Relaxed structures from a DFT study of Sb on Si's site near the interface of SiO2 on Si3N4

They can include metastable forms and reference structures, such as a clean host or a free molecule. Learned potentials proposed many of the starting structures, and made any amorphous part.

A periodic cell (H11N81O75SbSi96, charge +1), relaxed in HSE06:
264
Lattice="11.3 0 0 0 11.3 0 0.0291 0.0511 25.4063" pbc="T T T"
O 8.469 8.898 0.067
O 6.326 10.172 0.149
O 9.044 5.91 0.341
N 1.85 6.535 0.347
Si 6.926 8.672 0.28
Si 3.241 9.766 0.307
O 10.559 10.615 0.329
N 10.752 7.88 0.437
Si 9.633 2.237 0.678
O 4.978 5.9 0.709
N 4.228 8.41 0.822
O 11.106 2.913 0.875
N 1.705 9.3 0.878
Si 1.144 1.956 1.029
Si 6.142 4.803 1.067
N 3.802 11.17 1.092
N 8.328 3.106 1.296
Si 3.507 3.781 1.269
Si 5.531 10.939 1.294
Si 10.031 6.623 1.408
N 6.289 1.063 1.627
O 2.562 2.505 1.558
N 5.109 3.52 1.712
N 9.271 0.868 1.826
N 6.634 7.97 1.835
Si 10.631 11.132 1.905
N 11.236 5.509 1.979
Si 1.552 6.129 1.964
Si 7.795 1.615 2.09
N 0.688 0.876 2.233
N 2.729 4.925 2.259
N 7.121 5.297 2.407
Si 5.06 8.454 2.402
Si 1.327 9.206 2.58
Si 5.539 2.175 2.732
Si 8.056 3.914 2.801
N 5.231 10.091 2.81
N 9.169 7.108 2.887
N 10.999 9.762 2.851
Si 3.773 11.042 2.892
Si 7.411 6.927 2.958
H 10.29 9.046 2.96
N 1.509 7.545 3.055
N 7.093 2.574 3.414
Si 11.005 4.621 3.446
H 3.591 6.985 3.491
N 2.405 10.192 3.512
N 4.314 1.291 3.624
N 0.904 3.422 3.703
N 9.514 3.858 3.731
N 4.423 7.514 3.692
Si 0.721 1.696 3.836
Si 2.413 4.23 3.808
H 9.745 1.895 4.117
N 10.476 1.286 4.447
Si 9.671 6.718 4.531
N 11.182 6 4.621
N 6.836 7.383 4.572
N 2.446 5.667 4.672
Si 1.366 6.913 4.712
N 1.976 1.143 4.899
N 3.449 3.527 4.97
Si 3.536 1.867 5.11
N 8.446 5.559 5.09
Si 1.905 10.719 5.107
H 7.426 2.474 5.207
Si 5.256 7.21 5.164
Si 9.043 4.029 5.457
N 0.336 10.415 5.668
Si 10.29 0.309 5.782
N 9.278 7.776 5.838
Si 3.316 4.993 5.935
Si 7.798 6.849 5.916
N 8.077 2.719 5.958
N 4.875 5.666 6.006
N 1.882 7.684 6.192
N 3.081 10.139 6.239
N 8.929 10.679 6.268
H 10.857 5.016 6.38
H 5.557 10.67 6.422
N 5.077 8.275 6.552
N 4.186 1.534 6.68
N 10.178 4.32 6.656
Si 3.37 8.52 6.796
Si 9.305 9.083 6.891
Si 4.287 11.131 6.974
N 10.74 0.85 7.315
N 2.284 5.162 7.341
Si 5.798 5.269 7.425
N 7.01 6.55 7.384
Si 0.362 10.638 7.38
Si 7.48 2.489 7.551
N 6.072 3.542 7.641
Si 1.841 6.786 7.732
N 7.705 9.156 7.729
Si 7.987 10.893 7.746
N 6.803 0.869 7.912
Si 6.339 8.131 7.851
N 10.769 9.28 7.942
N 1.639 0.207 8.138
Si 4.689 2.547 8.088
Si 10.263 3.794 8.246
N 0.597 3.157 8.261
N 3.176 7.684 8.317
Si 0.541 1.494 8.412
N 8.939 2.712 8.501
Si 1.97 4.064 8.617
N 4.22 10.844 8.697
N 4.91 5.542 8.84
N 3.277 3.089 8.875
N 0.593 6.948 8.926
Si 5.671 0.369 9.235
N 8.886 11.158 9.182
Si 0.247 8.6 9.296
Si 4.309 7.014 9.44
Si 2.597 10.969 9.433
N 5.629 8.143 9.458
Si 9.415 1.455 9.579
N 10.232 4.859 9.586
H 5.283 4.982 9.597
N 5.101 1.857 9.704
N 1.696 9.546 9.861
N 11.095 1.269 9.967
N 1.726 4.84 10.146
H 9.393 4.819 10.143
Si 0.258 5.742 10.195
N 6.476 10.643 10.291
Si 3.569 2.296 10.412
N 2.412 0.996 10.661
Si 8.061 11.175 10.674
Si 5.881 9.133 10.842
N 10.91 8.675 10.886
N 8.446 1.572 10.971
N 3.878 6.491 11.033
H 8.805 7.029 11.028
Si 2.937 5.022 11.343
Si 0.653 0.861 11.371
Si 1.177 9.21 11.46
N 3.672 3.474 11.708
N 11.179 6.25 11.831
Si 9.975 7.529 11.762
O 7.063 8.738 11.918
N 4.486 9.162 11.91
N 8.714 10.758 12.231
Si 3.773 7.633 12.32
N 0.95 10.678 12.267
N 2.046 8.016 12.395
Si 9.085 1.172 12.486
N 10.79 1.597 12.596
O 2.24 5.417 12.77
Si 1.161 6.616 12.925
O 5.594 4.728 12.98
Si 7.45 9.933 12.997
N 6.099 11.055 13.026
Si 4.513 3.522 13.263
N 9.596 8.146 13.316
Si 4.622 10.237 13.304
H 10.172 8.954 13.527
O 3.274 11.117 13.5
O 5.394 2.226 13.588
O 8.037 1.648 13.656
N 4.646 7.053 13.772
Si 1.713 10.753 13.784
Si 6.512 1.144 13.943
O 7.438 6.728 13.949
Si 5.984 5.951 13.962
Si 0.107 1.886 14.142
O 1.136 3.119 14.245
O 0.843 6.889 14.504
Si 8.403 7.933 14.526
O 0.958 0.59 14.611
O 3.576 3.71 14.619
N 7.569 9.438 14.647
O 1.511 9.439 14.671
N 4.849 9.552 14.893
O 10.233 2.115 15.208
Si 4.51 7.931 15.255
Si 2.223 3.306 15.442
O 6.128 5.165 15.39
Si 1.526 8.034 15.445
O 6.405 0.535 15.459
Si 6.285 10.199 15.617
O 3.04 7.653 15.845
O 9.118 7.779 15.967
O 2.377 1.901 16.292
O 5.612 7.418 16.362
O 1.556 4.411 16.482
Si 10.226 2.001 16.809
O 10.503 5.81 16.837
Si 6.313 5.995 16.76
O 0.801 8.258 16.867
O 8.717 1.646 17.193
Si 9.297 6.804 17.235
O 6.136 9.986 17.233
O 0.049 0.957 17.306
O 7.824 6.115 17.335
Si 1.656 0.907 17.404
Si 0.221 4.692 17.397
O 10.62 3.376 17.521
O 1.951 10.586 17.514
O 5.503 5.201 17.882
Si 1.192 9.256 18.088
O 4.652 2.813 18.361
Si 7.945 1.816 18.585
Si 5.818 10.783 18.607
O 6.821 0.711 18.711
O 7.232 3.269 18.728
O 9.656 7.511 18.668
O 11.078 9.704 18.742
O 4.37 0.186 18.791
O 2.24 1.573 18.772
Si 5.75 3.919 18.808
O 0.57 5.125 18.912
Si 3.81 1.666 19.135
O 2.043 8.366 19.187
Si 9.964 8.849 19.544
O 9.03 1.473 19.726
O 8.549 9.581 19.771
O 6.012 9.823 19.909
O 5.531 4.514 20.301
O 3.788 6.567 20.294
Si 0.689 4.966 20.502
Si 2.447 7.48 20.487
O 3.925 2.179 20.677
O 1.804 3.813 20.733
Si 7.341 9.821 20.832
O 1.286 6.42 20.991
O 10.589 8.756 21.059
Si 4.761 5.616 21.178
Si 8.9 0.967 21.252
O 10.625 4.495 21.298
Si 3.071 3.235 21.527
O 7.606 11.296 21.498
O 10.172 0.055 21.653
O 2.824 8.498 21.701
O 8.841 2.399 22.025
O 5.802 6.476 22.031
O 7.261 8.666 21.97
O 3.802 4.619 22.142
Si 10.797 9.958 22.152
Si 9.977 3.486 22.436
O 1.07 10.284 22.418
O 2.592 2.371 22.785
O 11.17 2.484 22.901
Si 6.851 7.38 22.875
Si 2.175 9.243 22.964
O 8.125 6.451 23.256
O 10.122 9.433 23.521
Si 1.271 2.669 23.623
O 9.351 4.284 23.701
O 1.183 4.375 23.731
O 1.323 8.111 23.789
O 3.856 6.791 23.875
O 3.211 9.859 24.059
Sb 2.57 5.494 24.31
Si 8.363 5.343 24.432
N 6.222 7.817 24.415
H 9.498 1.797 24.72
O 1.413 1.669 24.872
O 6.945 4.766 25.012
O 3.487 4.055 25.062
Si 9.997 9.298 25.118
Si 4.815 7.254 25.167
Si 1.093 8.044 25.394

A periodic cell (H11N81O75SbSi96, net moment 1 μB), relaxed in HSE06:
264
Lattice="11.3 0 0 0 11.3 0 0.0291 0.0511 25.4063" pbc="T T T"
Si 1.06 8.023 0.008
O 8.464 8.927 0.058
O 6.332 10.199 0.155
O 9.056 5.91 0.337
N 1.847 6.581 0.336
Si 6.923 8.691 0.284
Si 3.237 9.789 0.31
O 10.545 10.635 0.36
N 10.741 7.912 0.453
Si 9.616 2.215 0.696
O 5.025 5.994 0.784
N 4.242 8.456 0.828
O 11.078 2.873 0.923
N 1.701 9.336 0.894
Si 1.126 1.924 1.001
Si 6.126 4.841 1.066
N 3.796 11.196 1.094
Si 3.482 3.857 1.152
N 8.318 3.1 1.297
Si 5.524 10.959 1.294
O 2.545 2.555 1.397
Si 10.038 6.634 1.401
N 6.271 1.09 1.619
N 5.077 3.556 1.672
N 9.252 0.862 1.871
Si 1.56 6.146 1.927
N 6.656 8.022 1.86
Si 10.63 11.141 1.934
N 11.239 5.523 1.974
Si 7.774 1.623 2.106
N 2.731 4.941 2.245
N 0.701 0.879 2.259
N 7.128 5.313 2.406
Si 5.066 8.484 2.397
Si 1.33 9.219 2.587
Si 5.507 2.222 2.693
Si 8.051 3.925 2.788
N 5.227 10.123 2.821
N 9.175 7.109 2.893
N 11.001 9.772 2.879
Si 3.766 11.066 2.883
Si 7.416 6.945 2.951
H 10.297 9.047 2.959
N 1.508 7.557 3.055
N 7.061 2.605 3.411
Si 11.016 4.623 3.424
H 3.609 6.996 3.476
N 2.409 10.206 3.522
N 4.287 1.328 3.6
N 0.924 3.433 3.697
N 9.518 3.864 3.717
N 4.429 7.539 3.693
Si 0.732 1.713 3.837
Si 2.434 4.25 3.78
H 9.744 1.876 4.091
N 10.488 1.313 4.467
Si 9.68 6.712 4.527
N 11.19 5.996 4.622
N 6.846 7.382 4.58
N 2.458 5.679 4.666
Si 1.37 6.918 4.693
N 1.974 1.157 4.921
N 3.457 3.542 4.964
Si 3.537 1.882 5.098
N 8.459 5.554 5.106
Si 1.909 10.732 5.106
H 7.417 2.488 5.194
Si 5.262 7.219 5.154
Si 9.056 4.018 5.438
N 0.341 10.423 5.674
Si 10.298 0.318 5.782
N 9.287 7.774 5.84
N 8.077 2.717 5.947
Si 3.32 5 5.923
Si 7.806 6.845 5.916
N 4.879 5.676 6.008
N 1.885 7.687 6.189
N 3.081 10.145 6.245
H 10.893 4.97 6.344
N 8.936 10.683 6.267
H 5.561 10.676 6.419
N 10.204 4.287 6.633
N 5.082 8.281 6.552
N 4.192 1.541 6.674
Si 3.372 8.523 6.787
Si 9.309 9.084 6.883
Si 4.29 11.138 6.967
N 10.739 0.85 7.325
N 2.289 5.165 7.337
Si 5.802 5.274 7.418
N 7.016 6.553 7.388
Si 0.365 10.641 7.38
Si 7.484 2.492 7.538
N 6.078 3.547 7.64
Si 1.846 6.789 7.721
N 7.709 9.16 7.727
Si 7.993 10.894 7.739
Si 6.342 8.134 7.842
N 6.81 0.872 7.91
N 10.772 9.283 7.944
N 1.643 0.208 8.14
Si 4.694 2.55 8.078
Si 10.272 3.792 8.229
N 0.605 3.156 8.266
N 3.179 7.687 8.314
Si 0.547 1.495 8.412
N 8.942 2.716 8.496
Si 1.977 4.067 8.61
N 4.226 10.85 8.694
N 4.914 5.543 8.837
N 3.283 3.091 8.872
N 0.601 6.951 8.923
Si 5.676 0.373 9.228
N 8.888 11.159 9.181
Si 0.254 8.601 9.29
Si 4.312 7.015 9.43
Si 2.605 10.969 9.428
N 5.633 8.145 9.454
Si 9.421 1.457 9.571
N 10.238 4.861 9.57
H 5.291 4.985 9.593
N 5.108 1.861 9.7
N 1.704 9.546 9.859
N 11.1 1.269 9.968
N 1.729 4.839 10.142
H 9.389 4.837 10.113
Si 0.263 5.742 10.184
N 6.478 10.648 10.29
Si 3.575 2.296 10.405
N 2.419 0.994 10.662
Si 8.064 11.178 10.669
Si 5.885 9.135 10.833
N 10.917 8.675 10.883
N 8.454 1.574 10.968
N 3.881 6.489 11.025
H 8.811 7.034 11.027
Si 2.941 5.021 11.336
Si 0.661 0.858 11.366
Si 1.185 9.208 11.455
N 3.672 3.471 11.706
N 11.183 6.249 11.825
Si 9.983 7.531 11.759
O 7.066 8.74 11.913
N 4.49 9.159 11.904
N 8.716 10.758 12.228
Si 3.778 7.629 12.31
N 0.957 10.673 12.265
N 2.052 8.013 12.391
Si 9.09 1.171 12.482
N 10.796 1.59 12.593
O 2.245 5.415 12.765
Si 1.165 6.613 12.92
O 5.596 4.723 12.963
Si 7.453 9.931 12.994
N 6.101 11.052 13.024
Si 4.514 3.519 13.259
N 9.607 8.147 13.315
Si 4.627 10.229 13.301
H 10.181 8.957 13.525
O 3.279 11.109 13.501
O 5.397 2.224 13.589
O 8.037 1.645 13.652
N 4.656 7.045 13.758
Si 1.718 10.743 13.783
Si 6.513 1.139 13.941
Si 5.999 5.948 13.938
O 7.449 6.732 13.915
Si 0.114 1.873 14.137
O 1.144 3.104 14.241
O 0.845 6.883 14.499
Si 8.41 7.928 14.521
O 0.963 0.579 14.608
O 3.578 3.706 14.619
N 7.574 9.433 14.645
O 1.515 9.429 14.669
N 4.855 9.539 14.886
O 10.234 2.095 15.195
Si 4.518 7.916 15.245
Si 2.227 3.292 15.445
O 6.169 5.156 15.356
Si 1.531 8.024 15.446
O 6.404 0.526 15.456
Si 6.286 10.19 15.619
O 3.047 7.637 15.829
O 9.112 7.751 15.964
O 2.39 1.884 16.289
O 5.619 7.396 16.345
O 1.543 4.386 16.483
Si 6.317 5.969 16.742
Si 10.224 1.97 16.797
O 10.502 5.796 16.855
O 0.815 8.243 16.87
O 8.722 1.579 17.167
Si 9.293 6.79 17.247
O 6.122 9.972 17.23
O 0.06 0.942 17.29
O 7.816 6.101 17.345
Si 1.667 0.89 17.404
Si 0.209 4.662 17.408
O 10.589 3.356 17.498
O 1.958 10.569 17.51
O 5.474 5.141 17.807
Si 1.21 9.236 18.101
O 4.642 2.793 18.433
Si 7.942 1.787 18.555
O 7.239 3.245 18.643
Si 5.809 10.763 18.615
O 6.809 0.695 18.693
O 9.655 7.505 18.67
O 11.093 9.679 18.749
O 4.361 0.162 18.808
O 2.234 1.556 18.774
Si 5.764 3.905 18.789
O 0.567 5.055 18.922
Si 3.795 1.635 19.185
O 2.079 8.355 19.185
Si 9.969 8.839 19.559
O 9.022 1.466 19.702
O 8.55 9.571 19.766
O 6.019 9.801 19.907
O 5.651 4.571 20.25
O 3.805 6.55 20.313
Si 0.698 4.947 20.521
Si 2.467 7.468 20.502
O 3.871 2.095 20.737
O 1.813 3.809 20.788
Si 7.347 9.808 20.839
O 1.275 6.423 20.949
O 10.585 8.752 21.073
Si 8.895 0.97 21.236
Si 4.811 5.594 21.17
O 10.635 4.504 21.328
O 7.599 11.297 21.477
O 10.163 0.049 21.614
Si 3.071 3.204 21.59
O 2.808 8.498 21.711
O 8.825 2.404 21.998
O 5.825 6.48 22.031
O 7.272 8.666 21.98
O 3.924 4.528 22.069
Si 10.805 9.974 22.153
Si 9.984 3.462 22.446
O 1.08 10.311 22.376
O 11.167 2.422 22.825
O 2.555 2.425 22.885
Si 6.852 7.381 22.901
Si 2.168 9.268 22.971
O 8.137 6.452 23.261
O 10.12 9.491 23.53
Si 1.189 2.594 23.712
O 9.332 4.257 23.701
O 1.261 8.205 23.807
O 3.856 6.869 23.906
Sb 2.394 5.56 24.145
O 3.201 9.897 24.061
O 1.019 4.13 24.246
Si 8.364 5.339 24.434
N 6.236 7.826 24.435
H 9.48 1.764 24.741
O 1.271 1.469 24.873
O 3.54 4.281 24.999
O 6.943 4.781 25.019
Si 9.993 9.325 25.127
Si 4.787 7.269 25.16

A periodic cell (H11N81O75SbSi96, charge -1), relaxed in HSE06:
264
Lattice="11.3 0 0 0 11.3 0 0.0291 0.0511 25.4063" pbc="T T T"
Si 1.057 8.023 0.013
O 8.46 8.949 0.057
O 6.336 10.217 0.167
O 9.046 5.921 0.348
N 1.825 6.584 0.312
Si 6.921 8.704 0.291
Si 3.227 9.797 0.314
O 10.533 10.649 0.387
N 10.73 7.931 0.463
Si 9.595 2.192 0.728
O 5.046 6.051 0.812
N 4.251 8.485 0.834
N 1.694 9.345 0.903
Si 1.111 1.926 1.002
O 11.032 2.836 1.029
Si 3.451 3.888 1.078
Si 6.101 4.862 1.06
N 3.786 11.206 1.1
N 8.293 3.084 1.303
Si 5.511 10.966 1.298
O 2.54 2.563 1.359
Si 10.038 6.644 1.4
N 6.246 1.104 1.621
N 5.048 3.577 1.651
N 9.222 0.843 1.913
Si 1.557 6.147 1.887
N 6.666 8.051 1.878
N 11.229 5.531 1.976
Si 10.626 11.145 1.959
Si 7.747 1.618 2.127
N 2.722 4.944 2.229
N 0.707 0.876 2.284
N 7.12 5.32 2.406
Si 5.065 8.499 2.393
Si 1.327 9.219 2.588
Si 5.475 2.25 2.672
Si 8.033 3.926 2.78
N 5.22 10.137 2.834
Si 7.413 6.951 2.946
N 9.171 7.109 2.902
N 10.998 9.773 2.902
Si 3.755 11.074 2.88
H 10.297 9.043 2.958
N 1.502 7.558 3.052
N 7.029 2.619 3.418
Si 11.012 4.618 3.408
H 3.61 7.006 3.465
N 2.406 10.206 3.531
N 4.267 1.341 3.594
N 0.926 3.438 3.704
N 9.508 3.865 3.709
N 4.427 7.548 3.693
Si 0.731 1.719 3.839
Si 2.439 4.257 3.758
H 9.734 1.844 4.064
N 10.488 1.331 4.488
Si 9.68 6.704 4.526
N 11.189 5.988 4.628
N 6.846 7.376 4.588
N 2.461 5.681 4.66
Si 1.366 6.915 4.675
N 1.965 1.162 4.94
N 3.455 3.545 4.959
Si 3.529 1.887 5.09
N 8.463 5.546 5.123
Si 5.259 7.219 5.147
Si 1.905 10.736 5.103
H 7.402 2.495 5.185
Si 9.056 4.006 5.423
N 0.337 10.424 5.682
Si 10.298 0.32 5.784
N 9.285 7.769 5.846
N 8.067 2.712 5.942
Si 3.316 4.998 5.912
Si 7.805 6.839 5.918
N 4.874 5.678 6.01
N 1.882 7.683 6.184
H 10.911 4.931 6.315
N 3.073 10.145 6.252
N 8.935 10.683 6.27
H 5.557 10.675 6.42
N 10.216 4.257 6.617
N 5.077 8.28 6.553
N 4.189 1.542 6.674
Si 3.366 8.521 6.78
Si 9.306 9.081 6.879
Si 4.284 11.138 6.963
N 10.732 0.846 7.335
N 2.287 5.163 7.335
Si 5.798 5.275 7.414
N 7.013 6.552 7.394
Si 0.362 10.639 7.382
Si 7.481 2.492 7.53
N 6.076 3.547 7.642
Si 1.844 6.787 7.71
N 7.704 9.16 7.729
Si 7.99 10.892 7.736
Si 6.337 8.133 7.835
N 6.809 0.87 7.912
N 10.767 9.283 7.949
N 1.64 0.206 8.145
Si 4.691 2.549 8.072
Si 10.272 3.786 8.216
N 0.606 3.152 8.273
N 3.174 7.685 8.312
Si 0.546 1.492 8.411
N 8.938 2.715 8.494
Si 1.977 4.066 8.605
N 4.225 10.85 8.695
N 4.911 5.54 8.836
N 3.282 3.09 8.873
N 0.602 6.949 8.923
Si 5.674 0.374 9.225
N 8.884 11.156 9.181
Si 0.255 8.598 9.287
Si 4.307 7.014 9.423
Si 2.606 10.966 9.425
N 5.629 8.144 9.453
Si 9.42 1.453 9.562
N 10.237 4.859 9.559
H 5.292 4.986 9.592
N 5.106 1.861 9.7
N 1.706 9.543 9.859
N 11.098 1.264 9.968
N 1.726 4.836 10.141
H 9.38 4.848 10.089
Si 0.261 5.74 10.177
N 6.474 10.649 10.292
Si 3.574 2.294 10.401
N 2.419 0.99 10.664
Si 8.06 11.178 10.667
Si 5.883 9.133 10.828
N 10.919 8.673 10.883
N 8.455 1.573 10.965
N 3.879 6.485 11.021
H 8.81 7.035 11.031
Si 2.938 5.018 11.332
Si 0.662 0.853 11.362
Si 1.186 9.204 11.452
N 3.668 3.469 11.705
N 11.181 6.245 11.822
Si 9.986 7.53 11.759
O 7.065 8.74 11.91
N 4.49 9.155 11.904
N 8.713 10.757 12.226
Si 3.778 7.624 12.306
N 0.96 10.668 12.264
N 2.052 8.008 12.39
Si 9.089 1.169 12.478
N 10.797 1.582 12.589
O 2.243 5.411 12.763
Si 1.164 6.61 12.918
O 5.596 4.718 12.954
Si 7.452 9.929 12.993
N 6.1 11.048 13.023
Si 4.51 3.518 13.256
N 9.612 8.148 13.315
Si 4.629 10.222 13.3
H 10.185 8.958 13.524
O 3.283 11.102 13.501
O 8.031 1.646 13.643
O 5.392 2.221 13.589
N 4.662 7.039 13.75
Si 1.723 10.734 13.78
Si 6.509 1.136 13.939
Si 6.009 5.946 13.924
O 7.455 6.737 13.892
Si 0.113 1.858 14.134
O 1.133 3.097 14.247
O 0.845 6.88 14.498
Si 8.412 7.926 14.519
O 0.973 0.572 14.605
O 3.571 3.706 14.613
N 7.576 9.431 14.646
O 1.52 9.421 14.666
N 4.859 9.53 14.884
O 10.219 2.048 15.179
Si 4.524 7.906 15.239
O 6.202 5.152 15.334
Si 2.222 3.287 15.446
Si 1.535 8.018 15.449
O 6.402 0.522 15.453
Si 6.285 10.186 15.624
O 3.053 7.623 15.819
O 9.106 7.736 15.964
O 2.399 1.881 16.285
O 5.627 7.381 16.334
O 1.535 4.378 16.481
Si 6.323 5.952 16.731
Si 10.215 1.947 16.783
O 10.514 5.809 16.881
O 0.829 8.243 16.873
O 8.723 1.532 17.163
O 6.116 9.97 17.233
O 0.071 0.951 17.289
Si 9.292 6.791 17.263
Si 1.678 0.89 17.408
O 10.545 3.36 17.438
Si 0.2 4.644 17.413
O 7.815 6.095 17.354
O 1.965 10.57 17.5
O 5.456 5.099 17.752
Si 1.235 9.231 18.111
Si 7.944 1.778 18.547
O 4.64 2.794 18.505
O 7.243 3.238 18.593
Si 5.808 10.76 18.627
O 6.805 0.693 18.693
O 9.648 7.517 18.677
O 4.359 0.156 18.816
O 2.236 1.555 18.775
Si 5.778 3.909 18.787
O 11.116 9.666 18.761
O 0.565 4.96 18.933
Si 3.787 1.621 19.23
O 2.135 8.367 19.17
Si 9.979 8.846 19.578
O 9.019 1.485 19.701
O 8.561 9.584 19.767
O 6.033 9.803 19.916
O 5.748 4.648 20.207
O 3.809 6.528 20.343
Si 0.723 4.94 20.539
Si 2.483 7.468 20.506
O 3.833 2.026 20.788
O 1.86 3.833 20.827
O 1.245 6.456 20.856
Si 7.363 9.817 20.853
O 10.583 8.764 21.091
Si 8.912 0.987 21.24
Si 4.852 5.583 21.18
O 10.658 4.514 21.349
O 7.614 11.313 21.475
O 10.181 0.063 21.592
Si 3.09 3.183 21.65
O 2.794 8.505 21.711
O 8.856 2.415 22.005
O 4.058 4.439 22.033
O 5.842 6.497 22.036
O 7.286 8.678 21.991
Si 10.82 9.995 22.164
O 1.096 10.331 22.355
Si 10.014 3.472 22.474
O 11.204 2.452 22.845
O 2.551 2.434 22.949
Si 6.855 7.395 22.924
Si 2.168 9.279 22.981
O 8.145 6.462 23.268
O 10.112 9.546 23.539
O 9.335 4.267 23.714
Si 1.189 2.573 23.815
O 1.211 8.276 23.817
O 3.827 6.938 23.925
Sb 2.281 5.561 24.012
O 3.197 9.921 24.066
Si 8.361 5.348 24.442
N 6.246 7.838 24.451
O 1.061 3.963 24.567
H 9.483 1.746 24.768
O 1.207 1.362 24.909
O 3.565 4.386 24.963
O 6.94 4.789 25.023
Si 4.761 7.285 25.143
Si 9.991 9.344 25.137
